Task: estimate the PBEsol result for silicon replacing gallium (Si_Ga) (site 1 of 3) in Ga5Al2Sb7 (space group P1) (1 in 10) (remark: doubtful).
Answer: substitution energy 1.19 eV

Q: What does PBEsol give for oxygen replacing nitrogen (O_N) in CrWCN (space group P3m1) (1 in 9)?
A: The substitution energy is -0.36 eV.

Task: estimate the AM05 result for tellurium replacing antimony (Te_Sb) in RaCa2Sb2 (space group P-3m1) (1 in 12) (remark: doubtful: it includes the strain energy of another functional's geometry).
Answer: substitution energy -0.49 eV

Q: What does PBEsol give for zinc replacing indium (Zn_In) (site 2 of 4) in AuInSn (space group Cm) (1 in 12)?
A: The substitution energy is 0.29 eV.